Calculated properties

[r2SCAN] MnB2GeO6 (R-3), FM state: enthalpy of formation = -2.3 eV per atom
[WC] BaSnV2O8 (P-3m1): Debye temperature Θ_D from the average sound velocity = 314.6 K
[r2SCAN] RuHfTa6 (Pmmm): density of states N(E) averaged over approximately E_F ± 0.4 eV = 0.981 states/eV per atom, configurational energy (I4/mmm ordering taken as zero) = -22.60 meV/atom
[r2SCAN-L] C2H6N10S2 (P-1): CBM effective mass = 2.93 m_0
[PBEsol] TiIrSi (Pnma), at 5 GPa: reflectance R at λ = 589 nm = 51.41 %, refractive index at 589 nm = 3.688, extinction coefficient κ (λ = 589 nm) = 2.896, refractive index at 193 nm = 1.939, extinction coefficient κ (λ = 193 nm) = 2.235
[GFN1-xTB (tight binding)] In2Ga3As5 (Cm): compression modulus = 60 GPa
[HSE06] RuUB4 (Cmmm), +3% axial strain in the [001] direction: density of states N(E) averaged over approximately E_F ± 0.4 eV = 0.323 states/eV per atom
[PBEsol] Sr2B2SiO7 (P-421m): volume = 11 Å³/atom
[PBEsol] Ni4Pd4Fe (I4/mmm): net magnetization = 0.8 μ_B/atom
[MS1] Au3Pd (I4/mmm): density of states N(E) averaged over approximately E_F ± 0.2 eV = 0.325 states/eV per atom, average electron speed at the Fermi level = 9.309 10⁵ m/s
[r2SCAN] NiCo5Si6 (C2/m): net magnetization = 0.3 μ_B/atom
[r2SCAN] Zn2Ba (Imma): volume = 26 Å³/atom
[r2SCAN] AlIn4P5 (I-4m2): CBM effective mass = 0.12 m_0
[DD-r2SCANH] Ba2GeSe4 (P2_1/m): calculated energy gap = 2.8 eV
[rMS-RPBEl] Bi2PtPdO8 (P2/m): density of states N(E) averaged over approximately E_F ± 0.4 eV = 0.334 states/eV per atom
[r2SCAN+rVV10] BiCoLa4Sb (Amm2): density of states N(E) averaged over approximately E_F ± 0.2 eV = 0.658 states/eV per atom
[mBEEF] ZnMnBaF6 (P312): maximum spin magnetic moment on a single atom = 4.639 μ_B
[r2SCAN] LuGaO3 (Cmcm): CBM effective mass = 0.34 m_0
[PBEsol] PdCoTi6 (Pm-3): volume = 15 Å³/atom
[PBEsol] Ga3ZnAu2 (Pn-3m): lowest optical phonon frequency at Γ (imaginary shown as negative) = 47.45 cm⁻¹
[PBEsol] GaFeY (P4/nmm), +1% equibiaxial strain in (110): reflectance R at λ = 589 nm = 48.98 %, refractive index at 589 nm = 2.593, extinction coefficient κ (λ = 589 nm) = 2.724, refractive index at 193 nm = 1.613, extinction coefficient κ (λ = 193 nm) = 1.861
[r2SCAN+D3(BJ)] Sn3Nb2S10 (C2/m), +3% shear deformation between [010] and [100]: average nearest-neighbour interatomic distance = 2.436 Å, minimum first-shell coordination distance d_min of Nb = 2.307 Å, first-shell Nb bond distance (max.) = 2.672 Å
[SOGGA11] Sn10SSeTe8 (C2/m) (remark: doubtful: it includes the strain energy of another functional's geometry): enthalpy of formation = -0.4 eV per atom
[r2SCAN] Zn4FePt5 (P4/mmm): volume = 14 Å³/atom